First-principles data

compound	space group	system	theory	remark	result
LaAgSb2	P4/nmm	neutral Sb vacancy (4-fold site), 32-atom cell	r²SCAN	-	mean outward shift of the defect site's first shell of neighbours -0.215 Å; largest shift of a host atom 0.216 Å
Ca2O3SZn2	Pmm2, No. 25	-	GGA-PBEsol	doubtful: the cell and its end members may not have kept one structure	energy of mixing from CaZnO2 and CaZnS2 in the Pmmn structure 161.3 meV/atom
(101) AlSc5Zn4 surface	P4/mmm, No. 123	d_slab = 13.0 Å	r²SCAN	-	mean distance to the nearest neighbour 2.838 Å; distance between the film's outermost nuclei 12.28 Å; shortest distance between two atoms 2.766 Å
(101) Bi2CoTi4 surface	I4/mcm, No. 140	d_slab = 4.4 Å	HSE	doubtful	electron affinity 4.02 eV